First-principles data

Within r2SCAN meta-GGA, LiYSn [Pnma] is found to have a formation energy of -0.77 eV/atom.